DFT results

alpha-quartz SiO2, defect pair of Hf at the Si position and Hf at the Si position, ground-state configuration in each charge state / HSE06 (remark: the pair may not be bound; the supercell may bias an open shell's anisotropy; it may have changed its form; not checked against measurements) / defect level E(0/-1) − E_v, (001) biaxial strain of +2%: 6.967 eV
C2H6* on Al-terminated D0₂₃ (tI16) ZrAl3(110) / rev-vdW-DF2 / change in zero-point vibrational energy (ZPVE) upon adsorption: 0.01 eV / net QTAIM charge on the adsorbate: -0.05 e / adsorption-induced work function shift Δφ for a surface area of 1.47 nm² per adsorbate: -0.05 eV / upper end of the adsorbate's harmonic vibrational spectrum: 3008 cm⁻¹
otherwise H-covered Si(001)-2×1, band of the wag of GeH2 bonded to two Ge (mixed with the bend of SiH bonded to Ge and two Si; one mode per cell) at the reacting site after the step Ge2H6(g) → Ge2H5* + H* (at the two atoms of one dimer (bare Si and bare Ge)), 2.4 nm² cell / r2SCAN+rVV10 (remark: the product may have lower forms) / assigned motion's contribution to the vibrational band: 59 %
the reaction TaH(NH3)Cp2* → Ta(NH3)Cp2* + H* on N-terminated ε-TaN(10-11) / rev-vdW-DF2 (remark: the barrier may be far too high, as the path may not begin at the reactant's lowest pose) / r(Ta···H) of the scissile bond in the transition structure: 2.08 angstrom / transition-state imaginary-mode wavenumber with immobile slab atoms, sign dropped: 81 cm⁻¹ / net Bader charge of the adsorbate at the transition state: -0.74 e / ΔZPE‡ (forward): -0.08 eV
GaAs [F-43m], substitutional Fe on the Ga site at a perfect screw dislocation, Burgers vector 1/2⟨110⟩, line along ⟨110⟩, core structure: glide set, reconstructed with a double period, one defect per 16.0 Å of line / r²SCAN / nearest-neighbor distance of Fe at the dislocation core, charge state -1: 2.46 angstrom / Löwdin Q(Fe), core site, charge state -1: 0.97 e / Hirshfeld moment on the Fe atom at the dislocation core (q = -1): 3.37 Bohr magnetons / distance of the lowest-energy site from the dislocation core centre, charge state -1: 2.8 angstrom / percentage excess in Voronoi volume, in the pristine core, at its preferred site in charge state -1: 5.6 %
aqueous Si–N hydrolysis (cluster: SiF3-NHBH2, model for: SiBN, reagent: H2O, assisting species: H3PO4), with 3 extra explicit water molecules and 1 M etchant, via an associative route / B3LYP-D4/C-PCM (remark: this method missed its lab check; ωB97M-V's Si-N barriers are far below those from measured etch rates) / increase in Gibbs energy at 25 °C across the pair of points setting the barrier in ωB97M-V: 56.0 kJ/mol
W(110), with half a layer of O in threefold hollows (2×1), surface W atom (bonded to 2 O and 10 W, and to Cl of the adsorbate; 1.1 Å below the adsorbate-free surface's top heavy atom) beside the adsorbed product of the step MoO2Cl2 → MoO2Cl* + Cl*, coverage 0.88 per nm² / r2SCAN on r2SCAN+rVV10 geometries (remark: the product may have lower forms) / atoms-in-molecules (AIM) charge on W in the ground state: 0.76 e / final-state partial charge on W from Bader analysis, including the charge of the core hole: 0.21 e
CH2CCHC(CH)O on Al/Ru-terminated RuAl(110) / r2SCAN+rVV10//rev-vdW-DF2 (remark: the same calculation in rev-vdW-DF2 missed its lab check; the slab's lower magnetic state isn't used) / reaction energy to form it from the gases CH4, H2O and H2: 5.74 eV
TaCl5 adsorbed on Al-terminated Al3Ta(110) precovered with 4.3 I per nm², 1.4 nm² cell / r2SCAN+rVV10//rev-vdW-DF2 (remark: a rough estimate, and no saddle; the path's top lies elsewhere) / penetration barrier through the adlayer, relative to the gas-phase molecule: 0.18 eV
SiF* + H* → HF* + Si* on an Co/Si-terminated CoSi2(110) slab / harmonic transition-state theory on r2SCAN+rVV10//rev-vdW-DF2 (remark: the same calculation in rev-vdW-DF2 missed its lab check on barriers) / log10 k_fwd (s⁻¹ per site, unit coverages) at 200 °C: -13.6 / log10 k_fwd (s⁻¹ per site, unit coverages) at 300 °C: -8.9 / log10 k_fwd (s⁻¹ per site, unit coverages) at 400 °C: -5.6 / log10 of the reverse reaction rate per site in s⁻¹ at unit coverages and 300 °C: 8.4
Si2N2O [Cmc21], Cr on Si's site, charge -2, spin 2, about C1 symmetry, nucleus: Si with 1 O at 1.63 Å and 3 N at 1.64 to 1.74 Å, 3.04 Å from the atom with the most spin / PBEsol on HSE06 geometries (remark: the isotropic part lacks core polarization) / isotropic part of the ²⁹Si hyperfine tensor: -11.0 MHz / ²⁹Si anisotropic HFCC A_aniso (A∥ = A_iso + 2A_aniso): -0.59 MHz
beta-Si3N4 [P63/m], Ge on Si's site next to P on Si's site, charge 0, spin 1/2, about C1 symmetry, nucleus: N with 2 Si at 1.66 to 1.69 Å and 1 Ge at 1.88 Å, 1.88 Å from the atom with the most spin / HSE06 (remark: this charge is never the stable one) / isotropic hyperfine parameter A_iso of ¹⁴N: 77.4 MHz / nitrogen-14 anisotropic hyperfine parameter (A∥ − a)/2: 6.48 MHz / ¹⁴N quadrupole coupling constant e²qQ/h: -2.05 MHz / asymmetry parameter of the electric-field-gradient (EFG) tensor: 0.32 / atomic spin population (Voronoi partitioning): 0.148 electrons / atomic s spin population ρ_s (PAW sphere): 0.025 electrons
4H-SiC [P6_3mc], defect pair of Ga at the Si position and P at the C position, 4H, q = 0, sites: C (4 Si at 1.89 Å) and Si (4 C at 1.89–1.90 Å) / r²SCAN (remark: such values missed their lab check) / initial-state Si 2p BE shift vs. the perfect crystal (avg. of 2 atoms, 3.8 Å from defect center): -0.21 eV / initial-state C 1s BE shift vs. the perfect crystal (avg. of 2 atoms, 4.1 Å from defect center): 0.09 eV / C 1s XPS binding energy shift from the pristine host (initial-state approximation, one atom 5.3 Å away from the defect center): -0.18 eV
clean wurtzite ZnO(10-10) surface, reaction AlMe3 → AlMe2* + Me* (dissociative adsorption), periodic surface cell, 1.34 nm² / RPBE//r2SCAN+rVV10 (remark: r2SCAN+rVV10 missed its lab check on barriers) / activation barrier relative to the adsorbed state: 1.35 eV / apparent barrier referenced to separated reactants: 0.18 eV / reverse activation energy: -0.05 eV / overall activation energy, largest rise from any state to a later one: 1.39 eV
Ni3Si [Pm-3m], diffusion of interstitial He, at the top of the highest barrier on the 3D diffusion pathway, 1 Ni and 1 Si neighboring He / r²SCAN / q_Bader(He): -0.15 e / He Bader volume: 3.6 Å3
gaseous GeH3(hmds)⁻, doublet, anion of: (bis(trimethylsilyl)amino)germane / ωB97X-D3(BJ) (remark: the ion is at best metastable) / Hirshfeld charge on Ge: 0.06 e / lowest Hirshfeld charge on a terminal H atom bonded to the central Ge: -0.17 e / maximum Hirshfeld charge among terminal H ligands on the Ge center: -0.11 e / Hirshfeld partial charge on the hexamethyldisilazido ligand: -0.67 e / Hirshfeld spin density on Ge: 0.52 / lowest Hirshfeld spin population among terminal H ligands on the Ge center: 0.01